Simulation summary

| crystal | symmetry | case | theory | remark | result |
|---|---|---|---|---|---|
| tetragonal YSc<sub>2</sub>InN<sub>4</sub> | I4/mmm | - | LAK | doubtful: it includes the strain energy of another functional's geometry | E<sub>f</sub> -1.44 eV/atom |
| orthorhombic Hf<sub>3</sub>TaN<sub>4</sub> | Pmm2 | uniaxial strain ε = +1.5% along [100] | rev-vdW-DF2 | - | DOS near E<sub>F</sub> (about ±0.2 eV) 0.311 states/eV per atom |